Simulation summary

With HSE06 on r2SCAN geometries, we obtain for an O atom (bonded to 2 In and 1 Ga; 2.94 Å from the defect) at an O vacancy holding one H (charge -1; as H on metal; the missing O was bonded to 4 In; nearest metals In at 2.0 Å, In at 2.2 Å, In at 2.4 Å, In at 2.6 Å and Ga at 3.4 Å) in amorphous indium gallium oxide with an atomic In:Ga ratio of 2:1 (remark: such values missed their lab check; a learned potential made the glass; it may ionize in a larger cell; metals trap two of the electrons, and in HSE06 such forms are almost never as stable as charge +1; includes a lasting rearrangement of the glass) a NQCC C_Q for ¹⁷O of 4.39 MHz. Calculations on an O atom (bonded to 1 In, 1 Ga and 2 Zn at 1.87 to 2.24 Å) in amorphous InGaZnO4 (cooled at 3 K/ps) (defect-free, quenched sample 6) with r2SCAN with semicore states (remark: such values missed their lab check; a learned potential made the glass) yield a NQCC C_Q for ¹⁷O of -2.74 MHz. With r2SCAN with semicore states, we obtain for an O atom (bonded to 3 Ga at 1.86 to 1.91 Å) (the higher in coupling of 2 such) in amorphous indium gallium oxide with an atomic In:Ga ratio of 1:5 (pristine structure from quench run 8) (remark: such values missed their lab check; a learned potential made the glass) a NQCC C_Q for ¹⁷O of 6.44 MHz. With HSE06 on r2SCAN geometries, we obtain for an O atom (bonded to 1 In and 2 Ga; 2.50 Å from the defect) at interstitial H (charge -1; as H on metal; nearest metals In at 1.8 Å, Ga at 2.3 Å, Ga at 2.5 Å, In at 3.0 Å and In at 3.1 Å) in amorphous indium gallium oxide with an atomic In:Ga ratio of 1:2 (remark: such values missed their lab check; a learned potential made the glass; usually not the lowest form at this charge) a NQCC C_Q for ¹⁷O of 7.14 MHz. Calculations on an O atom (bonded to 1 In and 2 Ga; 1.50 Å from the defect) at interstitial H (charge -1; as a hydroxyl; nearest metals Ga at 2.3 Å, Ga at 2.4 Å, In at 2.7 Å, In at 2.8 Å and In at 3.0 Å) in amorphous In-Ga-Zn oxide (In:Ga:Zn = 2:3:1) with HSE06 on r2SCAN geometries (remark: such values missed their lab check; a learned potential made the glass; metals trap two of the electrons, and in HSE06 such forms are almost never as stable as charge +1; includes a lasting rearrangement of the glass) yield a NQCC C_Q for ¹⁷O of 4.54 MHz. With LAK on r2SCAN geometries, we obtain for an O atom (bonded to 1 In and 3 Ga; 2.39 Å from the defect) at an O vacancy with one H 3.0 Å away (charge +1; as H on metal; the missing O was bonded to 2 In and 2 Ga; the metals nearest to the vacant site are In at 2.2 Å, Ga at 2.4 Å, Ga at 2.4 Å, In at 2.8 Å and Ga at 3.4 Å) in amorphous indium gallium oxide with an atomic In:Ga ratio of 1:1 (remark: such values missed their lab check; a learned potential made the glass; the sign means little, as η is near 1) a NQCC C_Q for ¹⁷O of 4.40 MHz. With r2SCAN, we obtain for an O atom (bonded to 3 In; to 2 In and 1 Ga without the defect; 2.26 Å from the defect) at interstitial H (charge -1; as H on metal; nearest metals Ga at 1.5 Å, In at 2.3 Å, Ga at 3.4 Å, Ga at 3.7 Å and Zn at 3.8 Å) in amorphous In-Ga-Zn oxide (In:Ga:Zn = 3:2:1) (remark: such values missed their lab check; a learned potential made the glass; usually not the lowest form at this charge; includes a lasting rearrangement of the glass) a NQCC C_Q for ¹⁷O of 5.65 MHz and a η_Q of 0.55. Calculations on an O atom (bonded to 3 Ga; 3.18 Å from the defect) at an O vacancy (charge 0; the missing O was bonded to 3 Ga; nearest metals Ga at 1.6 Å, Ga at 1.7 Å, Ga at 2.1 Å, Zn at 2.8 Å and Ga at 3.0 Å) in amorphous gallium zinc oxide with an atomic Ga:Zn ratio of 5:1 with r2SCAN (remark: such values missed their lab check; a learned potential made the glass) yield a NQCC C_Q for ¹⁷O of 3.70 MHz and a η_Q of 0.58. Calculations on an O atom (neighbours Zn at 1.91 Å (which has 4 O), Zn at 1.93 Å (4 O), Zn at 1.96 Å (4 O); 3.11 Å from the defect) at an O vacancy (charge +2; the missing O was bonded to 2 In and 2 Zn; nearest metals Zn at 1.8 Å, In at 2.6 Å, Zn at 2.6 Å, In at 2.7 Å and In at 3.4 Å) in In-Ga-Zn oxide (amorphous, 2:1:3 metal atomic ratio) with HSE06 on r2SCAN geometries (remark: such values missed their lab check; a learned potential made the glass; includes a lasting rearrangement of the glass) yield a NQCC C_Q for ¹⁷O of 2.30 MHz and a η_Q of 0.41. With LAK on r2SCAN geometries, we obtain for an O atom (bonded to 2 Ga and 1 Zn; 2.79 Å from the defect) at an O vacancy holding one H (charge +1; as H on metal; the missing O was bonded to 2 Ga and 2 Zn; nearest metals Ga at 1.7 Å, Ga at 2.2 Å, Zn at 2.5 Å, Zn at 2.5 Å and Zn at 2.9 Å) in amorphous gallium zinc oxide with an atomic Ga:Zn ratio of 2:1 (remark: such values missed their lab check; a learned potential made the glass) a NQCC C_Q for ¹⁷O of 4.76 MHz. With r2SCAN, we obtain for an O atom (bonded to 1 In, 1 Ga and 2 Zn; 2.92 Å from the defect) at an O vacancy (charge +2; the missing O was bonded to 4 In; nearest metals In at 2.3 Å, In at 2.4 Å, In at 2.4 Å, Zn at 2.8 Å and In at 3.3 Å) in In-Ga-Zn oxide (amorphous, 1:1:2 metal atomic ratio) (remark: such values missed their lab check; a learned potential made the glass; includes a lasting rearrangement of the glass) a NQCC C_Q for ¹⁷O of -3.29 MHz and a η_Q of 0.15. Calculations on an O atom (bonded to 3 Ga; 2.45 Å from the defect) at an O vacancy (charge +2; the missing O was bonded to 3 Ga; nearest metals Ga at 1.8 Å, Ga at 2.1 Å, Ga at 2.4 Å, Ga at 2.8 Å and Ga at 3.3 Å) in Ga2O3 in the amorphous phase with r2SCAN (remark: such values missed their lab check; a learned potential made the glass; the structure isn't a minimum in HSE06; includes a lasting rearrangement of the glass) yield a NQCC C_Q for ¹⁷O of 6.38 MHz and a η_Q of 0.76. With r2SCAN with semicore states, we obtain for an O atom (bonded to 3 In and 1 Zn at 1.95 to 2.25 Å) in In-Ga-Zn oxide (amorphous, 4:1:1 metal atomic ratio) (pristine structure from quench run 5) (remark: such values missed their lab check; a learned potential made the glass) a NQCC C_Q for ¹⁷O of 4.54 MHz. With LAK on r2SCAN geometries, we obtain for an O atom (bonded to 2 In and 2 Zn; 3.98 Å from the defect) at an O vacancy (charge +2; the missing O was bonded to 1 In, 1 Ga and 2 Zn; nearest metals Zn at 2.1 Å, Zn at 2.3 Å, Ga at 2.3 Å, In at 2.6 Å and Ga at 2.9 Å) in In-Ga-Zn oxide (amorphous, 1:1:4 metal atomic ratio) (remark: such values missed their lab check; a learned potential made the glass) a NQCC C_Q for ¹⁷O of 2.49 MHz. Calculations on an O atom (bonded to 1 Ga and 2 Zn; to 1 Ga and 3 Zn without the defect; 2.82 Å from the defect) at an O vacancy (charge +2; the missing O was bonded to 1 Ga and 3 Zn; nearest metals Ga at 2.1 Å, Zn at 2.7 Å, Zn at 2.8 Å, Zn at 2.9 Å and Ga at 3.2 Å) in amorphous Ga-Zn oxide (Ga:Zn = 1:1) with HSE06 on r2SCAN geometries (remark: such values missed their lab check; a learned potential made the glass; includes a lasting rearrangement of the glass) yield a NQCC C_Q for ¹⁷O of -4.70 MHz. With LAK on r2SCAN geometries, we obtain for an O atom (of a hydroxyl; neighbours In at 2.22 Å (which has 6 O), In at 2.25 Å (6 O), In at 2.37 Å (6 O); H at 0.983 Å; 0.98 Å from the defect) at interstitial H (charge +1; as a hydroxyl; nearest metals In at 2.7 Å, In at 2.8 Å, Zn at 2.8 Å, In at 2.9 Å and In at 3.1 Å) in amorphous indium zinc oxide with an atomic In:Zn ratio of 2:1 (remark: such values missed their lab check; a learned potential made the glass) a NQCC C_Q for ¹⁷O of -6.01 MHz and a η_Q of 0.49. Calculations on an O atom (bonded to 3 In and 1 Ga; 3.66 Å from the defect) (the lower in coupling of 2 such) at an O vacancy (charge +2; the missing O was bonded to 4 In; nearest metals In at 2.2 Å, In at 2.6 Å, In at 2.7 Å, In at 3.1 Å and In at 3.6 Å) in In-Ga-Zn oxide (amorphous, 3:1:1 metal atomic ratio) with r2SCAN (remark: such values missed their lab check; a learned potential made the glass) yield a NQCC C_Q for ¹⁷O of -2.36 MHz and a η_Q of 0.39. With LAK on r2SCAN geometries, we obtain for an O atom (bonded to 2 In and 2 Zn; 3.40 Å from the defect) at interstitial H (charge -1; as a hydroxyl; nearest metals Zn at 2.3 Å, Zn at 2.4 Å, In at 2.5 Å, Zn at 2.7 Å and Ga at 2.8 Å) in In-Ga-Zn oxide (amorphous, 5:1:3 metal atomic ratio) (remark: such values missed their lab check; a learned potential made the glass; the structure isn't a minimum in HSE06; it may ionize in a larger cell; metals trap two of the electrons, and in HSE06 such forms are almost never as stable as charge +1; includes a lasting rearrangement of the glass) a NQCC C_Q for ¹⁷O of 2.39 MHz. Calculations on an O atom (bonded to 3 Ga; 2.72 Å from the defect) at an O vacancy (charge +2; the missing O was bonded to 2 Ga and 1 Zn; nearest metals Zn at 2.3 Å, Ga at 2.9 Å, Ga at 2.9 Å, Zn at 3.0 Å and Zn at 3.2 Å) in amorphous Ga-Zn oxide (Ga:Zn = 1:5) with HSE06 on r2SCAN geometries (remark: such values missed their lab check; a learned potential made the glass; includes a lasting rearrangement of the glass) yield a NQCC C_Q for ¹⁷O of 5.79 MHz. With LAK on r2SCAN geometries, we obtain for an O atom (bonded to 1 In, 2 Ga and 1 Zn; 2.83 Å from the defect) at an O vacancy (charge +2; the missing O was bonded to 2 Ga and 1 Zn; nearest metals Ga at 2.1 Å, Ga at 2.4 Å, Ga at 2.8 Å, Ga at 3.0 Å and Zn at 3.2 Å) in In-Ga-Zn oxide (amorphous, 1:4:1 metal atomic ratio) (remark: such values missed their lab check; a learned potential made the glass) a NQCC C_Q for ¹⁷O of -2.60 MHz. With r2SCAN, we obtain for an O atom (neighbours Zn at 2.10 Å (which has 4 O), In at 2.19 Å (5 O), Zn at 2.21 Å (5 O), In at 2.30 Å (6 O); 2.35 Å from the defect) at an O vacancy (charge +2; the missing O was bonded to 2 In and 2 Zn; nearest metals Zn at 2.1 Å, In at 2.3 Å, Zn at 2.5 Å, In at 3.0 Å and In at 3.6 Å) in amorphous indium zinc oxide with an atomic In:Zn ratio of 1:1 (remark: such values missed their lab check; a learned potential made the glass; includes a lasting rearrangement of the glass) a NQCC C_Q for ¹⁷O of 2.46 MHz and a η_Q of 0.64. Calculations on an O atom (bonded to 4 Zn; 3.28 Å from the defect) at an O vacancy (charge +2; the missing O was bonded to 2 In and 2 Zn; nearest metals Zn at 2.3 Å, Zn at 2.3 Å, In at 2.7 Å, In at 3.0 Å and Zn at 3.0 Å) in amorphous indium zinc oxide with an atomic In:Zn ratio of 1:2 with LAK on r2SCAN geometries (remark: such values missed their lab check; a learned potential made the glass) yield a NQCC C_Q for ¹⁷O of -3.09 MHz. With r2SCAN, we obtain for an O atom (bonded to 1 Ga and 3 Zn; 2.40 Å from the defect) at two interstitial H from a split H2 (charge 0; as one H on metal and a hydroxyl; the metals nearest to either H are Zn at 1.7 Å, Zn at 1.8 Å, Ga at 2.3 Å, Zn at 2.5 Å and In at 2.7 Å) in In-Ga-Zn oxide (amorphous, 1:3:6 metal atomic ratio) (remark: such values missed their lab check; a learned potential made the glass) a NQCC C_Q for ¹⁷O of -3.14 MHz and a η_Q of 0.46. With HSE06 on r2SCAN geometries, we obtain for an O atom (of a hydroxyl; neighbours Ga at 1.88 Å (which has 4 O), In at 2.11 Å (4 O); H at 1.005 Å; 1.0 Å from the defect) at interstitial H (charge +1; as a hydroxyl; nearest metals Ga at 2.4 Å, Ga at 2.5 Å, In at 2.6 Å, Ga at 2.7 Å and In at 3.0 Å) in In-Ga-Zn oxide (amorphous, 1:2:1 metal atomic ratio) (remark: such values missed their lab check; a learned potential made the glass) a NQCC C_Q for ¹⁷O of 5.42 MHz and a η_Q of 0.51. Calculations on an O atom (bonded to 4 In; 3.48 Å from the defect) at an O vacancy holding one H (charge +1; as H on metal; the missing O was bonded to 2 In and 1 Ga; nearest metals In at 1.8 Å, In at 2.2 Å, Ga at 2.8 Å, In at 3.2 Å and In at 3.6 Å) in In-Ga-Zn oxide (amorphous, 10:1:1 metal atomic ratio) with r2SCAN (remark: such values missed their lab check; a learned potential made the glass; the sign means little, as η is near 1) yield a NQCC C_Q for ¹⁷O of 0.84 MHz and a η_Q of 0.99. With r2SCAN, we obtain for an O atom (bonded to 1 Ga and 3 Zn; 3.93 Å from the defect) at an O vacancy holding two H (charge +2; as one H on metal and a hydroxyl; the missing O was bonded to 1 Ga and 3 Zn; nearest metals Zn at 1.7 Å, Zn at 2.0 Å, Zn at 2.9 Å, Ga at 3.0 Å and Zn at 3.1 Å) in amorphous gallium zinc oxide with an atomic Ga:Zn ratio of 1:2 (remark: such values missed their lab check; a learned potential made the glass; includes a lasting rearrangement of the glass) a NQCC C_Q for ¹⁷O of -2.89 MHz and a η_Q of 0.59. With r2SCAN, we obtain for an O atom (neighbours Zn at 1.95 Å (which has 4 O), In at 2.06 Å (5 O), In at 2.11 Å (6 O), Zn at 2.25 Å (4 O); 2.61 Å from the defect) at an O vacancy with one H 2.1 Å away (charge -1; as H on metal; the missing O was bonded to 2 In and 2 Zn; the metals nearest to the vacant site are Zn at 1.7 Å, In at 2.0 Å, Zn at 2.3 Å, In at 2.6 Å and Zn at 2.6 Å) in amorphous indium zinc oxide with an atomic In:Zn ratio of 1:3 (remark: such values missed their lab check; a learned potential made the glass; it may ionize in a larger cell; metals trap two of the electrons, and in HSE06 such forms are almost never as stable as charge +1) a NQCC C_Q for ¹⁷O of -2.06 MHz and a η_Q of 0.66. Calculations on an O atom (neighbours In at 2.13 Å (which has 4 O), In at 2.16 Å (6 O), In at 2.19 Å (5 O); 2.75 Å from the defect) at interstitial H (charge -1; as H on metal; nearest metals In at 1.8 Å, In at 2.0 Å, In at 3.1 Å, In at 3.2 Å and In at 3.2 Å) in In2O3 in the amorphous phase with HSE06 on r2SCAN geometries (remark: such values missed their lab check; a learned potential made the glass; usually not the lowest form at this charge) yield a NQCC C_Q for ¹⁷O of 4.58 MHz and a η_Q of 0.57. Calculations on an O atom (bonded to 2 In and 1 Zn at 1.93 to 2.14 Å) in amorphous indium zinc oxide with an atomic In:Zn ratio of 5:1 (pristine structure from quench run 4) with r2SCAN with semicore states (remark: such values missed their lab check; a learned potential made the glass) yield a NQCC C_Q for ¹⁷O of 1.81 MHz. Calculations on an O atom (bonded to 4 Zn; 2.33 Å from the defect) at an O vacancy holding one H (charge +1; as H on metal; the missing O was bonded to 1 In and 3 Zn; nearest metals Zn at 2.1 Å, Zn at 2.2 Å, Zn at 2.4 Å, In at 2.4 Å and Zn at 3.1 Å) in amorphous indium zinc oxide with an atomic In:Zn ratio of 1:5 with LAK on r2SCAN geometries (remark: such values missed their lab check; a learned potential made the glass) yield a NQCC C_Q for ¹⁷O of -2.18 MHz. Calculations on an O atom (bonded to 2 In and 2 Zn; 3.15 Å from the defect) at an O vacancy (charge +2; the missing O was bonded to 3 In; nearest metals In at 2.3 Å, In at 2.4 Å, In at 2.5 Å, Zn at 3.2 Å and In at 3.4 Å) in In-Ga-Zn oxide (amorphous, 2:1:2 metal atomic ratio) with r2SCAN (remark: such values missed their lab check; a learned potential made the glass; includes a lasting rearrangement of the glass) yield a NQCC C_Q for ¹⁷O of 2.20 MHz and a η_Q of 0.32. Calculations on an O atom (bonded to 1 In, 1 Ga and 1 Zn; to 1 In, 2 Ga and 1 Zn without the defect; 3.93 Å from the defect) at interstitial H (charge +1; as a hydroxyl; nearest metals Ga at 2.4 Å, Zn at 2.6 Å, Ga at 2.7 Å, Ga at 2.9 Å and Zn at 3.0 Å) in In-Ga-Zn oxide (amorphous, 1:3:2 metal atomic ratio) with LAK on r2SCAN geometries (remark: such values missed their lab check; a learned potential made the glass) yield a NQCC C_Q for ¹⁷O of 2.69 MHz.